DFT results

With r2SCAN+rVV10//rev-vdW-DF2, we obtain for the reaction Mo((CH3)3CN)2(N(CH3)2)2(g) + 24 N2O(g) → Mo(s) + 12 CO2(g) + 15 H2(g) + 26 N2(g) (remark: this method missed its lab check, putting depositions too far uphill) an electronic contribution to the reaction energy of -49.66 eV, a reaction free energy at 200 °C with each gas at 1 bar of -71.77 eV, a reaction free energy at 300 °C with each gas at 1 bar of -75.53 eV and a reaction free energy at 400 °C with each gas at 1 bar of -79.37 eV.

With RPBE//rev-vdW-DF2, we obtain for the reaction Ir(MeCp)(cod)(g) + 9/2 CH3OH(g) → Ir(s) + 7 C2H4(g) + 9/2 HCHO(g) (cod: 1,5-cyclooctadiene) (remark: this method missed its lab check, putting depositions too far uphill) an electronic contribution to the reaction energy of 4.99 eV, a reaction free energy at 200 °C with each gas at 1 bar of -0.75 eV, a reaction free energy at 300 °C with each gas at 1 bar of -1.77 eV and a reaction free energy at 400 °C with each gas at 1 bar of -2.78 eV.

With RPBE//rev-vdW-DF2, we obtain for the reaction Ni(CH2CHCH2)2(g) + Si2H6(g) → NiSi2(s) + 2 CH3CHCH2(g) + 2 H2(g) (remark: this method missed its lab check, putting depositions too far uphill) an electronic contribution to the reaction energy of -2.76 eV, a reaction free energy at 200 °C with each gas at 1 bar of -3.82 eV, a reaction free energy at 300 °C with each gas at 1 bar of -4.06 eV and a reaction free energy at 400 °C with each gas at 1 bar of -4.30 eV.

With optB88-vdW//rev-vdW-DF2, we obtain for the reaction Ru(CH3)Cp(CO)2(g) + 2 H2(g) → Ru(s) + 3 C2H4(g) + 2 CO(g) (remark: this method missed its lab check, putting depositions too far uphill) an electronic contribution to the reaction energy of 1.91 eV, a reaction free energy at 200 °C with each gas at 1 bar of 0.30 eV, a reaction free energy at 300 °C with each gas at 1 bar of -0.06 eV and a reaction free energy at 400 °C with each gas at 1 bar of -0.40 eV.

With r2SCAN+rVV10//rev-vdW-DF2, we obtain for Ti(C6H6)2(g) + 2 SiH2Cl2(g) → TiSi2(s) + 2 C6H6(g) + 4 HCl(g) (remark: this method missed its lab check, putting depositions too far uphill) an electronic contribution to the reaction energy of 1.52 eV, a reaction free energy at 200 °C with each gas at 1 bar of -0.28 eV, a reaction free energy at 300 °C with each gas at 1 bar of -0.65 eV and a reaction free energy at 400 °C with each gas at 1 bar of -1.01 eV.

Calculations on the reaction Ti(CH3)2Cp2(g) + 3 Al(CH3)3(g) → Al3Ti(s) + 21/5 CpH(g) + 89/10 H2(g) with RPBE//rev-vdW-DF2 (remark: this method missed its lab check, putting depositions too far uphill) yield an electronic contribution to the reaction energy of 6.10 eV, a reaction free energy at 200 °C with each gas at 1 bar of 0.41 eV, a reaction free energy at 300 °C with each gas at 1 bar of -0.48 eV and a reaction free energy at 400 °C with each gas at 1 bar of -1.37 eV.

Calculations on W(CO)6(g) = W(s) + 6 CO(g) with r2SCAN+rVV10//rev-vdW-DF2 (remark: this method missed its lab check, putting depositions too far uphill) yield an electronic contribution to the reaction energy of 5.09 eV, a reaction free energy at 200 °C with each gas at 1 bar of 1.32 eV, a reaction free energy at 300 °C with each gas at 1 bar of 0.61 eV and a reaction free energy at 400 °C with each gas at 1 bar of -0.10 eV.

With rev-vdW-DF2, we obtain for the reaction 3 IrCp(CO)2(g) + 5 SiH3CH3(g) → Ir3Si5(s) + 3 CpH(g) + 5/2 C2H4(g) + 6 CO(g) + 17/2 H2(g) (remark: this method missed its lab check, putting depositions too far uphill) an electronic contribution to the reaction energy of 2.37 eV, a reaction free energy at 200 °C with each gas at 1 bar of -5.38 eV, a reaction free energy at 300 °C with each gas at 1 bar of -6.81 eV and a reaction free energy at 400 °C with each gas at 1 bar of -8.23 eV.

With rev-vdW-DF2, we obtain for the reaction 1/2 [RhCl3]2(g) + 1/2 B2H6(g) → Rh(s) + BCl3(g) + 3/2 H2(g) (remark: this method missed its lab check, putting depositions too far uphill) an electronic contribution to the reaction energy of -3.09 eV, a reaction free energy at 200 °C with each gas at 1 bar of -4.02 eV, a reaction free energy at 300 °C with each gas at 1 bar of -4.17 eV and a reaction free energy at 400 °C with each gas at 1 bar of -4.33 eV.

Calculations on the reaction 3 MoH2Cp2(g) + SiH4(g) → Mo3Si(s) + 6 CpH(g) + 2 H2(g) with optB88-vdW//rev-vdW-DF2 (remark: this method missed its lab check, putting depositions too far uphill) yield an electronic contribution to the reaction energy of -0.69 eV, a reaction free energy at 200 °C with each gas at 1 bar of -3.58 eV, a reaction free energy at 300 °C with each gas at 1 bar of -4.22 eV and a reaction free energy at 400 °C with each gas at 1 bar of -4.84 eV.

Calculations on the reaction Mo((CH3)3CN)2(N(CH3)2)2(g) + 2 SiH4(g) → MoSi2(s) + 2 CH3C(CH2)CH3(g) + 2 CH3NCH2(g) + 3 H2(g) + 2 NH3(g) with RPBE//rev-vdW-DF2 (remark: this method missed its lab check, putting depositions too far uphill) yield an electronic contribution to the reaction energy of -0.39 eV, a reaction free energy at 200 °C with each gas at 1 bar of -4.68 eV, a reaction free energy at 300 °C with each gas at 1 bar of -5.52 eV and a reaction free energy at 400 °C with each gas at 1 bar of -6.36 eV.

Calculations on the reaction 3 Rh(C2H4)2Cp(g) + 2 Si2H6(g) → Rh3Si4(s) + 3 CpH(g) + 6 C2H4(g) + 9/2 H2(g) with RPBE//rev-vdW-DF2 (remark: this method missed its lab check, putting depositions too far uphill) yield an electronic contribution to the reaction energy of -5.08 eV, a reaction free energy at 200 °C with each gas at 1 bar of -10.72 eV, a reaction free energy at 300 °C with each gas at 1 bar of -11.82 eV and a reaction free energy at 400 °C with each gas at 1 bar of -12.91 eV.

With r2SCAN+rVV10//rev-vdW-DF2, we obtain for the gas-to-solid reaction forming one PtSi(s) from PtF6(g) and 5/6 Si3H8(g), with 3/2 SiF4(g) and 10/3 H2(g) as by-products (remark: this method missed its lab check, putting depositions too far uphill) an electronic contribution to the reaction energy of -18.78 eV, a reaction free energy at 200 °C with each gas at 1 bar of -20.22 eV, a reaction free energy at 300 °C with each gas at 1 bar of -20.50 eV and a reaction free energy at 400 °C with each gas at 1 bar of -20.77 eV.

Calculations on the reaction RhH(PF3)4(g) + SiCl4(g) + 3/2 H2(g) → RhSi(s) + 4 PF3(g) + 4 HCl(g) with RPBE//rev-vdW-DF2 (remark: this method missed its lab check, putting depositions too far uphill) yield an electronic contribution to the reaction energy of 2.71 eV, a reaction free energy at 200 °C with each gas at 1 bar of -0.89 eV, a reaction free energy at 300 °C with each gas at 1 bar of -1.59 eV and a reaction free energy at 400 °C with each gas at 1 bar of -2.27 eV.

With RPBE//rev-vdW-DF2, we obtain for the reaction 2 Co(Me-amd)2(g) + 11 AlH3(N(CH3)3)(g) → Co2Al9(s) + 2 AlH2(Me-amd)(g) + 11 N(CH3)3(g) + 2 CH3CN(g) + 2 HCN(g) + 31/2 H2(g) + 2 CH4(g) (Me-amd: N,N'-dimethylacetamidinate) (remark: this method missed its lab check, putting depositions too far uphill) an electronic contribution to the reaction energy of -6.83 eV, a reaction free energy at 200 °C with each gas at 1 bar of -20.89 eV, a reaction free energy at 300 °C with each gas at 1 bar of -23.53 eV and a reaction free energy at 400 °C with each gas at 1 bar of -26.19 eV.

With r2SCAN+rVV10//rev-vdW-DF2, we obtain for the reaction TaCp(CO)4(g) + 2 SiH3CH3(g) → TaSi2(s) + 7/3 CH3CCH(g) + 4 CO(g) + 23/6 H2(g) (remark: this method missed its lab check, putting depositions too far uphill) an electronic contribution to the reaction energy of 7.53 eV, a reaction free energy at 200 °C with each gas at 1 bar of 2.25 eV, a reaction free energy at 300 °C with each gas at 1 bar of 1.28 eV and a reaction free energy at 400 °C with each gas at 1 bar of 0.31 eV.

Calculations on the reaction Cu(dmap)2(g) + H2(g) → Cu(s) + 2 Hdmap(g) (Hdmap: 1-dimethylamino-2-propanol, dmap: 1-dimethylamino-2-propoxide) with r2SCAN+rVV10//rev-vdW-DF2 (remark: this method missed its lab check, putting depositions too far uphill) yield an electronic contribution to the reaction energy of -1.37 eV, a reaction free energy at 200 °C with each gas at 1 bar of -1.50 eV, a reaction free energy at 300 °C with each gas at 1 bar of -1.57 eV and a reaction free energy at 400 °C with each gas at 1 bar of -1.63 eV.

Calculations on the reaction Co(iPr-dad)2(g) + 1/3 Si3H8(g) → CoSi(s) + 2 CH3CH(CH3)NCCHNC(CH3)CH3(g) + 10/3 H2(g) (iPr-dad: 1,4-diisopropyl-1,4-diazabutadiene) with r2SCAN+rVV10//rev-vdW-DF2 (remark: this method missed its lab check, putting depositions too far uphill) yield an electronic contribution to the reaction energy of 3.06 eV, a reaction free energy at 200 °C with each gas at 1 bar of -0.38 eV, a reaction free energy at 300 °C with each gas at 1 bar of -0.98 eV and a reaction free energy at 400 °C with each gas at 1 bar of -1.58 eV.

With rev-vdW-DF2, we obtain for the reaction 5/6 TaSi2(s) + Ta(CH3)3Cl2(g) → 7/6 SiC(s) + 11/6 TaC(s) + 1/2 SiCl4(g) + 9/2 H2(g) (remark: this method missed its lab check, putting depositions too far uphill) an electronic contribution to the reaction energy of -1.32 eV, a reaction free energy at 200 °C with each gas at 1 bar of -3.94 eV, a reaction free energy at 300 °C with each gas at 1 bar of -4.31 eV and a reaction free energy at 400 °C with each gas at 1 bar of -4.69 eV.

With RPBE//rev-vdW-DF2, we obtain for the reaction 33/2 Mo(s) + MoHCp(CO)3(g) → 8 Mo2C(s) + 3/2 MoO2(s) + 3 H2(g) (remark: this method missed its lab check, putting depositions too far uphill) an electronic contribution to the reaction energy of -5.79 eV, a reaction free energy at 200 °C with each gas at 1 bar of -6.93 eV, a reaction free energy at 300 °C with each gas at 1 bar of -7.00 eV and a reaction free energy at 400 °C with each gas at 1 bar of -7.09 eV.

Calculations on the reaction Co(EtCp)2(g) + Si2H6(g) → CoSi2(s) + 2 cyclo[C(CHCH3)CHCHCHCH](g) + 4 H2(g) with optB88-vdW//rev-vdW-DF2 (remark: this method missed its lab check, putting depositions too far uphill) yield an electronic contribution to the reaction energy of 0.34 eV, a reaction free energy at 200 °C with each gas at 1 bar of -2.40 eV, a reaction free energy at 300 °C with each gas at 1 bar of -2.89 eV and a reaction free energy at 400 °C with each gas at 1 bar of -3.38 eV.

Calculations on the reaction 2 TiAl(s) + TiCl4(g) → TiAl2(s) + 2 TiCl2(s) with optB88-vdW//rev-vdW-DF2 (remark: this method missed its lab check, putting depositions too far uphill) yield an electronic contribution to the reaction energy of -1.98 eV, a reaction free energy at 200 °C with each gas at 1 bar of -0.76 eV, a reaction free energy at 300 °C with each gas at 1 bar of -0.52 eV and a reaction free energy at 400 °C with each gas at 1 bar of -0.29 eV.

With optB88-vdW//rev-vdW-DF2, we obtain for the reaction 2/11 Ir(s) + Zn(C2H5)2(g) → 1/11 Ir2Zn11(s) + 3/2 C(s) + 5/2 CH4(g) (remark: this method missed its lab check, putting depositions too far uphill) an electronic contribution to the reaction energy of -2.48 eV, a reaction free energy at 200 °C with each gas at 1 bar of -3.25 eV, a reaction free energy at 300 °C with each gas at 1 bar of -3.39 eV and a reaction free energy at 400 °C with each gas at 1 bar of -3.52 eV.

With r2SCAN+rVV10//rev-vdW-DF2, we obtain for WSi2(s) formation via W(CH3)6(g) + 8/3 Si3H8(g) → WSi2(s) + 6 SiH3CH3(g) + 5/3 H2(g) (remark: this method missed its lab check, putting depositions too far uphill) an electronic contribution to the reaction energy of -7.80 eV, a reaction free energy at 200 °C with each gas at 1 bar of -9.93 eV, a reaction free energy at 300 °C with each gas at 1 bar of -10.36 eV and a reaction free energy at 400 °C with each gas at 1 bar of -10.77 eV.